First-principles data

Randomly placed interstitial O atoms in Mo₃Al intermetallic (space group Pm-3n, #223) (concentration of 12.0 per 100 host sites) was studied in DFT-PBEsol, where its closest O···O contact equals 2.35 angstrom, its minimum O–Al nearest-neighbor distance equals 1.74 angstrom, its minimum O–Mo nearest-neighbor distance equals 1.96 angstrom, its closest Al···Al contact equals 3.49 angstrom, its minimum Al–Mo nearest-neighbor distance equals 2.49 angstrom and its closest Mo···Mo contact equals 2.27 angstrom.